First-principles data

When NiSbSn [R-3m] ((0001) biaxial strain, ε = -0.5%) is calculated with r2SCAN meta-GGA, the atomic volume is 20.8 A^3/atom. We ran r2SCAN meta-GGA on La2Co4GeSb3 [P-4m2] and found that its net magnetization is 0.20 Bohr magnetons per atom. We ran r2SCAN+rVV10 on Sc5SeP4 [R-3m] and found that its N(E) within ~0.2 eV of EF is 0.213 states/eV per atom. When Ca3Ni8Sn [R3m] (under an applied pressure of 5 GPa) is calculated with SOGGA, the atomic volume is 13.7 A^3/atom. When RhCu7 [P-6m2] (under an applied pressure of 2.5 GPa) is calculated with DFT (PBEsol), the N(E) within ~0.2 eV of EF is 0.401 states/eV per atom. When titanite-type CaGe2O5 [C2/c] ((100) biaxial strain, ε = -2.4%) is calculated with r2SCAN meta-GGA, the unit-cell parameter a is 6.577 angstrom, the cell parameter along the b axis is 8.598 angstrom, the unit cell dimension c is 6.731 angstrom, the mass density is 4.991 g/cm³, the mean nearest-neighbor separation is 1.820 angstrom and the distance from oxygen to the closest atom in its first coordination shell is 1.740 angstrom. When unstrained CaGe2O5 (phase not stated) is measured, the density is 4.86 g/cm³. We ran r2SCAN meta-GGA on FeRhPd2 [P4/mmm] (in the unit cell of FeRhNi2) and found that its mean nearest-neighbor separation is 2.542 angstrom and its mean bond length between the Pd site and its 12 nearest neighbours is 2.563 angstrom. When ScGa2AlN4 [I-4] is calculated with DD-RSH-CAM, the calculated Eg (direct) is 4.721 eV. We ran PBEsol+SOC on Ni5Co2Sn [I4/mmm] and found that its net magnetization is 0.63 Bohr magnetons per atom. When ordered Hf0.5Zr0.5S1.5Se0.5 [Pm] is calculated with vdW-DF2, the incompressibility is 31 GPa. When Ir7Ni [Fm-3m] ([110] axis strained uniaxially by +3%) is calculated with DFT (PBEsol), the mass density is 20.88 g/cm³, the mean nearest-neighbor separation is 2.682 angstrom, the distance from nickel to the closest atom in its first coordination shell is 2.682 angstrom, the distance from nickel to the furthest atom in its first coordination sphere is 2.770 angstrom and the average transverse strain is -0.733 %. We ran rev-vdW-DF2 on SrAuSi2 [Cmcm] and found that its N(E) within ~0.2 eV of EF is 0.376 states/eV per atom. When Ta2In [I4/mmm] is calculated with MS-B86bl, the atomic volume is 19.0 A^3/atom. When lead hexafluorozirconate (PbZrF6) [Cmme] is calculated with DFT (PBEsol), the median optical excitation energy is 8.690 eV. When WRu3CoSi5 [P4mm] is calculated with DFT (PBEsol), the N(E) within ~0.2 eV of EF is 0.476 states/eV per atom, the isotropic shear modulus μ (Hill approximation) is 84.98 GPa, the isotropic Young's modulus in the Voigt–Reuss–Hill (VRH) scheme is 229.7 GPa, the C11 is 402.5 GPa, the C12 is 195.0 GPa and the C13 is 170.5 GPa. We ran DFT (PBEsol) on HfZrPt2Pd4 [P4/mmm] (-0.8% biaxial strain in the (110) plane) and found that its atomic volume is 15.5 A^3/atom. We ran HSE12s on Fe5Pt4Ni [P4/mmm] ([001] axis strained uniaxially by -1.5%) and found that its N(E) within ~0.2 eV of EF is 0.402 states/eV per atom, its spin polarization near the Fermi level is -48.71 % and its maximum site-projected spin moment is 3.563 μ_B. We ran r2SCAN meta-GGA on In4Al3N2As5 [R3m] and found that its mass density is 5.069 g/cm³, its mean nearest-neighbor separation is 2.347 angstrom, its unit-cell parameter a is 3.951 angstrom, its unit cell dimension c is 68.53 angstrom and its mean distance between the Al site and its first-shell neighbors is 2.333 angstrom. We ran DFT-LDA on TiIr2 [I41/amd] (in the unit cell of TiCo2) and found that its N(E) within ~0.4 eV of EF is 0.477 states/eV per atom. When CrMoRu6 [P-6m2] (+2% uniaxial strain along [11-20]) is calculated with r2SCAN+SOC, the N(E) within ~0.2 eV of EF is 1.055 states/eV per atom. When W2Pt4Ni3 [C2/m] ([100] axis strained uniaxially by -1.2%) is calculated with HISS, the N(E) within ~0.2 eV of EF is 0.334 states/eV per atom. We ran r2SCAN meta-GGA on Zr3VMoC5 [Cm] and found that its formation energy from the elements is -0.66 eV atom⁻¹. When SrTiV2O8 [P-3m1] is calculated with HSE06 hybrid DFT, the calculated energy band gap is 3.81 eV. We ran DFT (PBEsol) on CrAs2 [Pnnm] (spins up-up-down-down) and found that its N(E) within ~0.4 eV of EF is 0.503 states/eV per atom, its maximum site-projected spin moment is 1.837 μ_B and its E − E(FM start) is 38.96 meV per Cr atom.